3R-NbS₂ [R3m], +2.25% shear deformation between [11-20] and [1-100] by r²SCAN+D3(BJ) → average distance from each atom to its closest neighbor 2.465 angstrom, distance from niobium to the closest atom in its first coordination shell 2.463 angstrom, maximum distance from Nb to its first-shell neighbors 2.481 angstrom
Rh₂CuV [Fm-3m], with the lattice vectors of Rh₂CuPb by r2SCAN → average distance from each atom to its closest neighbor 2.711 angstrom, average distance from the V site to its 8 nearest neighbors 2.711 angstrom
LaIrCo₂ [R-3m], with the lattice vectors of LaFeCo₂ by r2SCAN → average distance from each atom to its closest neighbor 2.517 angstrom, average distance from the Ir site to its 6 nearest neighbors 2.387 angstrom
Ti4SbN2S [P-6m2], on the lattice of Ti4AsN2S by r2SCAN → average distance from each atom to its closest neighbor 2.220 angstrom, average distance from the Sb site to its 6 nearest neighbors 2.745 angstrom
ScMoN3 [Ama2], on the lattice of YMoN3 by r2SCAN → average distance from each atom to its closest neighbor 1.912 angstrom, average distance from the Sc site to its 6 nearest neighbors 2.292 angstrom
In₃GaN₄ [I-42m], (001) biaxial strain, ε∥ = +3%, ε⊥ = 0 by r2SCAN → average distance from each atom to its closest neighbor 2.083 angstrom, distance from indium to the closest atom in its first coordination shell 2.199 angstrom, maximum distance from In to its first-shell neighbors 2.221 angstrom
Ta4GeSi [I422], on the lattice of Hf4GeSi by r2SCAN → average distance from each atom to its closest neighbor 2.727 angstrom, average distance from the Ta site to its 15 nearest neighbors 3.187 angstrom
Rh₃PtGa₂ [P-3m1], with the lattice vectors of Rh₃NiGa₂ by r2SCAN → average distance from each atom to its closest neighbor 2.503 angstrom, average distance from the Pt site to its 14 nearest neighbors 2.738 angstrom
Al2CS [P-4m2], +6.75% shear strain between [001] and [110] by r2SCAN → average distance from each atom to its closest neighbor 2.050 angstrom, distance from sulfur to the closest atom in its first coordination shell 2.309 angstrom, maximum distance from S to its first-shell neighbors 2.390 angstrom
Mn₂CoGe [F-43m], (001) biaxial strain, ε∥ = -3%, ε⊥ = 0 by r2SCAN (remark: doubtful: the run may have ended in a false, metastable or unconverged electronic or spin state) → average distance from each atom to its closest neighbor 2.526 angstrom
ZrV₂C₂ [Immm], with the lattice vectors of ZrTa₂C₂ by r2SCAN → average distance from each atom to its closest neighbor 2.104 angstrom, average distance from the V site to its 4 nearest neighbors 2.116 angstrom
CdRhPdZn [F-43m], with the lattice vectors of MgRhPdZn by r2SCAN → average distance from each atom to its closest neighbor 2.642 angstrom, average distance from the Cd site to its 8 nearest neighbors 2.642 angstrom
AgCuAl2Te4 [I-4], +3% biaxial strain in the (100) plane, other dimensions held by r2SCAN → average distance from each atom to its closest neighbor 2.687 angstrom, distance from tellurium to the closest atom in its first coordination shell 2.657 angstrom, maximum distance from Te to its first-shell neighbors 2.831 angstrom
La₂SnSe₄ [C2/m], with the lattice vectors of Y₂SnSe₄ by r2SCAN → average distance from each atom to its closest neighbor 2.875 angstrom, average distance from the La site to its 6 nearest neighbors 2.967 angstrom
TaMoCuPt [Pmmm], with the lattice vectors of TaMoIrPt by r2SCAN → average distance from each atom to its closest neighbor 2.776 angstrom, average distance from the Cu site to its 12 nearest neighbors 2.793 angstrom
Ba₂Pd₂SiGe₅ [Amm2], +3.6% shear deformation between [010] and [100] by PBEsol → average distance from each atom to its closest neighbor 2.669 angstrom, distance from palladium to the closest atom in its first coordination shell 2.463 angstrom, maximum distance from Pd to its first-shell neighbors 2.564 angstrom